Formula, Symmetry, Case, Method, Remark, Result
ordered Mg0.5Hg0.25Cd0.25S, "I-42m, #121", free holes, r2SCAN + SOC, -, Seebeck coefficient at 300 K (doping 1e+18 per cm³) 592 μV/K; Seebeck coefficient at 300 K (doping 1e+19 per cm³) 396 μV/K; Seebeck coefficient at 300 K (doping 1e+20 per cm³) 210 μV/K; Seebeck coefficient at 300 K (doping 1e+21 per cm³) 86 μV/K
Rh(SO4)F, P-1, holes, HSE06 + SOC, -, Seebeck coefficient at 300 K (doping 1e+18 per cm³) 709 μV/K; Seebeck coefficient at 300 K (doping 1e+19 per cm³) 511 μV/K; Seebeck coefficient at 300 K (doping 1e+20 per cm³) 316 μV/K; Seebeck coefficient at 300 K (doping 1e+21 per cm³) 135 μV/K
InSnTe, R-3m, holes, r2SCAN + SOC, "The undoped crystal's own electrons and holes change the coefficient by 10 μV/K or more up to 10¹⁸ per cm³ at 300 K, up to 10¹⁹ at 600 K and up to 10¹⁹ at 900 K, and the second set's often at heavier doping and lower temperature too. Those values, of which some even have their sign reversed, hang on the gap, and on giving electrons and holes the same relaxation time. r2SCAN usually makes a gap too narrow. HSE06 gives these bands a gap of 0.20 eV", Seebeck coefficient at 300 K (doping 1e+18 per cm³) 145 μV/K; Seebeck coefficient at 300 K (doping 1e+19 per cm³) 160 μV/K; Seebeck coefficient at 300 K (doping 1e+20 per cm³) 57 μV/K
HfGe2O6, "C2/c, #15", free holes, r2SCAN + SOC, -, Seebeck coefficient at 300 K (doping 1e+18 per cm³) 691 μV/K; Seebeck coefficient at 300 K (doping 1e+19 per cm³) 492 μV/K; Seebeck coefficient at 300 K (doping 1e+20 per cm³) 296 μV/K; Seebeck coefficient at 300 K (doping 1e+21 per cm³) 114 μV/K
CdBe4Te5, "I-4m2, #119", free holes, r2SCAN + SOC, -, Seebeck coefficient at 300 K (doping 1e+18 per cm³) 392 μV/K; Seebeck coefficient at 300 K (doping 1e+19 per cm³) 218 μV/K; Seebeck coefficient at 300 K (doping 1e+20 per cm³) 111 μV/K; Seebeck coefficient at 300 K (doping 1e+21 per cm³) 35 μV/K
ordered Sr0.2Ca0.8Te, "I4/mmm, #139", free holes, r2SCAN + SOC, -, Seebeck coefficient at 300 K (doping 1e+18 per cm³) 450 μV/K; Seebeck coefficient at 300 K (doping 1e+19 per cm³) 257 μV/K; Seebeck coefficient at 300 K (doping 1e+20 per cm³) 95 μV/K; Seebeck coefficient at 300 K (doping 1e+21 per cm³) 25 μV/K
ordered Mg0.2Cd0.8O, "I-4, #82", free holes, HSE06 + SOC, -, Seebeck coefficient at 300 K (doping 1e+18 per cm³) 694 μV/K; Seebeck coefficient at 300 K (doping 1e+19 per cm³) 496 μV/K; Seebeck coefficient at 300 K (doping 1e+20 per cm³) 302 μV/K; Seebeck coefficient at 300 K (doping 1e+21 per cm³) 132 μV/K
tetragonal spinel zinc orthogermanate, -, free holes, HSE06 + SOC, -, Seebeck coefficient at 300 K (doping 1e+18 per cm³) 724 μV/K; Seebeck coefficient at 300 K (doping 1e+19 per cm³) 526 μV/K; Seebeck coefficient at 300 K (doping 1e+20 per cm³) 329 μV/K; Seebeck coefficient at 300 K (doping 1e+21 per cm³) 146 μV/K
bis(thiourea) cadmium thiocyanate, "P-1, #2", free holes, r2SCAN + SOC, "The holes are so heavy that they may hop rather than move in bands, which the calculation assumes", Seebeck coefficient at 300 K (doping 1e+18 per cm³) 776 μV/K; Seebeck coefficient at 300 K (doping 1e+19 per cm³) 577 μV/K; Seebeck coefficient at 300 K (doping 1e+20 per cm³) 379 μV/K; Seebeck coefficient at 300 K (doping 1e+21 per cm³) 185 μV/K
RbDyS2, "R-3m, #166", conduction electrons, HSE06, -, Seebeck coefficient at 300 K (doping 1e+18 per cm³) -526 μV/K; Seebeck coefficient at 300 K (doping 1e+19 per cm³) -330 μV/K; Seebeck coefficient at 300 K (doping 1e+20 per cm³) -149 μV/K; Seebeck coefficient at 300 K (doping 1e+21 per cm³) -40 μV/K
Ba2PdTiO6, "Fm-3m, #225", free holes, r2SCAN + SOC, "The undoped crystal's own electrons and holes change the coefficient by 10 μV/K or more up to 10¹⁹ per cm³ at 600 K and up to 10²⁰ at 900 K, and the second set's often at heavier doping and lower temperature too. Those values, of which some even have their sign reversed, hang on the gap, and on giving electrons and holes the same relaxation time. r2SCAN usually makes a gap too narrow. HSE06 gives these bands a gap of 2.05 eV", Seebeck coefficient at 300 K (doping 1e+18 per cm³) 747 μV/K; Seebeck coefficient at 300 K (doping 1e+19 per cm³) 549 μV/K; Seebeck coefficient at 300 K (doping 1e+20 per cm³) 353 μV/K; Seebeck coefficient at 300 K (doping 1e+21 per cm³) 176 μV/K
Sr2ZnSbN, "P21/m, #11", conduction electrons, HSE06 + SOC, -, Seebeck coefficient at 300 K (doping 1e+18 per cm³) -579 μV/K; Seebeck coefficient at 300 K (doping 1e+19 per cm³) -382 μV/K; Seebeck coefficient at 300 K (doping 1e+20 per cm³) -193 μV/K; Seebeck coefficient at 300 K (doping 1e+21 per cm³) -54 μV/K
tungsten(IV) telluride, "P-6m2, #187", free holes, r2SCAN + SOC, "The undoped crystal's own electrons and holes change the coefficient by 10 μV/K or more up to 10¹⁹ per cm³ at 900 K, and the second set's often at heavier doping and lower temperature too. Those values hang on the gap, and on giving electrons and holes the same relaxation time. r2SCAN usually makes a gap too narrow. HSE06 gives these bands a gap of 0.97 eV", Seebeck coefficient at 300 K (doping 1e+18 per cm³) 465 μV/K; Seebeck coefficient at 300 K (doping 1e+19 per cm³) 274 μV/K; Seebeck coefficient at 300 K (doping 1e+20 per cm³) 110 μV/K; Seebeck coefficient at 300 K (doping 1e+21 per cm³) 28 μV/K
CuSc5S8, "F-43m, #216", conduction electrons, r2SCAN + SOC, "The undoped crystal's own electrons and holes change the coefficient by 10 μV/K or more up to 10¹⁸ per cm³ at 900 K, and the second set's often at heavier doping and lower temperature too. Those values hang on the gap, and on giving electrons and holes the same relaxation time. r2SCAN usually makes a gap too narrow. HSE06 gives these bands a gap of 2.09 eV", Seebeck coefficient at 300 K (doping 1e+18 per cm³) -554 μV/K; Seebeck coefficient at 300 K (doping 1e+19 per cm³) -358 μV/K; Seebeck coefficient at 300 K (doping 1e+20 per cm³) -177 μV/K; Seebeck coefficient at 300 K (doping 1e+21 per cm³) -51 μV/K
CaSnF6, "R-3, #148", conduction electrons, r2SCAN + SOC, -, Seebeck coefficient at 300 K (doping 1e+18 per cm³) -455 μV/K; Seebeck coefficient at 300 K (doping 1e+19 per cm³) -261 μV/K; Seebeck coefficient at 300 K (doping 1e+20 per cm³) -97 μV/K; Seebeck coefficient at 300 K (doping 1e+21 per cm³) -23 μV/K
La3SbO3, "C2/m, #12", free holes, r2SCAN + SOC, "The undoped crystal's own electrons and holes change the coefficient by 10 μV/K or more up to 10¹⁸ per cm³ at 900 K, and the second set's often at heavier doping and lower temperature too. Those values hang on the gap, and on giving electrons and holes the same relaxation time. r2SCAN usually makes a gap too narrow. HSE06 gives these bands a gap of 1.26 eV", Seebeck coefficient at 300 K (doping 1e+18 per cm³) 548 μV/K; Seebeck coefficient at 300 K (doping 1e+19 per cm³) 352 μV/K; Seebeck coefficient at 300 K (doping 1e+20 per cm³) 175 μV/K; Seebeck coefficient at 300 K (doping 1e+21 per cm³) 41 μV/K
BiRe2O6, "C2/c, #15", free holes, r2SCAN + SOC, "The undoped crystal's own electrons and holes change the coefficient by 10 μV/K or more up to 10²¹ per cm³ at 300 K, up to 10²¹ at 600 K and up to 10²¹ at 900 K, and the second set's often at heavier doping and lower temperature too. Those values, of which some even have their sign reversed, hang on the overlap, and on giving electrons and holes the same relaxation time. r2SCAN can close a real gap. HSE06 gives these bands no gap", Seebeck coefficient at 300 K (doping 1e+18 per cm³) -11 μV/K; Seebeck coefficient at 300 K (doping 1e+19 per cm³) -11 μV/K; Seebeck coefficient at 300 K (doping 1e+20 per cm³) -12 μV/K; Seebeck coefficient at 300 K (doping 1e+21 per cm³) -18 μV/K
silver hexafluorotantalate, "R-3, #148", free holes, r2SCAN + SOC, "The holes are so heavy that they may hop rather than move in bands, which the calculation assumes", Seebeck coefficient at 300 K (doping 1e+18 per cm³) 849 μV/K; Seebeck coefficient at 300 K (doping 1e+19 per cm³) 651 μV/K; Seebeck coefficient at 300 K (doping 1e+20 per cm³) 452 μV/K; Seebeck coefficient at 300 K (doping 1e+21 per cm³) 254 μV/K
Ca(HSeO3)2·H2O, "P-1, #2", free holes, HSE06 + SOC, "The holes are so heavy that they may hop rather than move in bands, which the calculation assumes", Seebeck coefficient at 300 K (doping 1e+18 per cm³) 738 μV/K; Seebeck coefficient at 300 K (doping 1e+19 per cm³) 540 μV/K; Seebeck coefficient at 300 K (doping 1e+20 per cm³) 341 μV/K; Seebeck coefficient at 300 K (doping 1e+21 per cm³) 138 μV/K
MgBeS2, "I-42d, #122", free holes, HSE06 + SOC, -, Seebeck coefficient at 300 K (doping 1e+18 per cm³) 582 μV/K; Seebeck coefficient at 300 K (doping 1e+19 per cm³) 388 μV/K; Seebeck coefficient at 300 K (doping 1e+20 per cm³) 216 μV/K; Seebeck coefficient at 300 K (doping 1e+21 per cm³) 90 μV/K
LiCa2SiN3, "P21/c, #14", free holes, r2SCAN + SOC, -, Seebeck coefficient at 300 K (doping 1e+18 per cm³) 759 μV/K; Seebeck coefficient at 300 K (doping 1e+19 per cm³) 560 μV/K; Seebeck coefficient at 300 K (doping 1e+20 per cm³) 362 μV/K; Seebeck coefficient at 300 K (doping 1e+21 per cm³) 166 μV/K
SrZnAs2O7, "P21/c, #14", free holes, r2SCAN + SOC, "The holes are so heavy that they may hop rather than move in bands, which the calculation assumes", Seebeck coefficient at 300 K (doping 1e+18 per cm³) 752 μV/K; Seebeck coefficient at 300 K (doping 1e+19 per cm³) 554 μV/K; Seebeck coefficient at 300 K (doping 1e+20 per cm³) 356 μV/K; Seebeck coefficient at 300 K (doping 1e+21 per cm³) 162 μV/K
Ca4P2Te, "I-42d, #122", free holes, r2SCAN + SOC, -, Seebeck coefficient at 300 K (doping 1e+18 per cm³) 446 μV/K; Seebeck coefficient at 300 K (doping 1e+19 per cm³) 255 μV/K; Seebeck coefficient at 300 K (doping 1e+20 per cm³) 100 μV/K; Seebeck coefficient at 300 K (doping 1e+21 per cm³) 38 μV/K
silver titanium phosphate, "R-3c, #167", free holes, r2SCAN + SOC, -, Seebeck coefficient at 300 K (doping 1e+18 per cm³) 680 μV/K; Seebeck coefficient at 300 K (doping 1e+19 per cm³) 482 μV/K; Seebeck coefficient at 300 K (doping 1e+20 per cm³) 291 μV/K; Seebeck coefficient at 300 K (doping 1e+21 per cm³) 134 μV/K
Y(SeO4)F, "C2/m, #12", free holes, r2SCAN + SOC, "The holes are so heavy that they may hop rather than move in bands, which the calculation assumes", Seebeck coefficient at 300 K (doping 1e+18 per cm³) 794 μV/K; Seebeck coefficient at 300 K (doping 1e+19 per cm³) 596 μV/K; Seebeck coefficient at 300 K (doping 1e+20 per cm³) 397 μV/K; Seebeck coefficient at 300 K (doping 1e+21 per cm³) 195 μV/K
SrHfTeO6, "P-31c, #163", free holes, HSE06 + SOC, -, Seebeck coefficient at 300 K (doping 1e+18 per cm³) 715 μV/K; Seebeck coefficient at 300 K (doping 1e+19 per cm³) 516 μV/K; Seebeck coefficient at 300 K (doping 1e+20 per cm³) 320 μV/K; Seebeck coefficient at 300 K (doping 1e+21 per cm³) 138 μV/K
YBiO3, "Pnma, #62", free holes, HSE06 + SOC, -, Seebeck coefficient at 300 K (doping 1e+18 per cm³) 549 μV/K; Seebeck coefficient at 300 K (doping 1e+19 per cm³) 352 μV/K; Seebeck coefficient at 300 K (doping 1e+20 per cm³) 169 μV/K; Seebeck coefficient at 300 K (doping 1e+21 per cm³) 52 μV/K
Rb2NaBiF6, "Fm-3m, #225", free holes, HSE06 + SOC, "The holes are so heavy that they may hop rather than move in bands, which the calculation assumes", Seebeck coefficient at 300 K (doping 1e+18 per cm³) 806 μV/K; Seebeck coefficient at 300 K (doping 1e+19 per cm³) 608 μV/K; Seebeck coefficient at 300 K (doping 1e+20 per cm³) 409 μV/K; Seebeck coefficient at 300 K (doping 1e+21 per cm³) 207 μV/K
CaMg2ZnF8, "Cmmm, #65", conduction electrons, r2SCAN + SOC, -, Seebeck coefficient at 300 K (doping 1e+18 per cm³) -419 μV/K; Seebeck coefficient at 300 K (doping 1e+19 per cm³) -227 μV/K; Seebeck coefficient at 300 K (doping 1e+20 per cm³) -76 μV/K
O3-NaScO2, "R-3m, #166", conduction electrons, HSE06 + SOC, -, Seebeck coefficient at 300 K (doping 1e+18 per cm³) -611 μV/K; Seebeck coefficient at 300 K (doping 1e+19 per cm³) -414 μV/K; Seebeck coefficient at 300 K (doping 1e+20 per cm³) -222 μV/K; Seebeck coefficient at 300 K (doping 1e+21 per cm³) -75 μV/K
MgInF5, "C2/c, #15", conduction electrons, HSE06 + SOC, -, Seebeck coefficient at 300 K (doping 1e+18 per cm³) -421 μV/K; Seebeck coefficient at 300 K (doping 1e+19 per cm³) -229 μV/K; Seebeck coefficient at 300 K (doping 1e+20 per cm³) -77 μV/K
CaSn4Te5, "Immm, #71", conduction electrons, HSE06 + SOC, -, Seebeck coefficient at 300 K (doping 1e+18 per cm³) -328 μV/K; Seebeck coefficient at 300 K (doping 1e+19 per cm³) -181 μV/K; Seebeck coefficient at 300 K (doping 1e+20 per cm³) -82 μV/K; Seebeck coefficient at 300 K (doping 1e+21 per cm³) -43 μV/K